Q: What does optB88-vdW give for a neutral Rh monovacancy (V_Rh) in Rh₂PtCdO₆ in Cmmm (30-atom supercell, elemental reference states) (remark: doubtful: it includes the strain energy of another functional's geometry)?
A: The formation energy is 4.87 eV.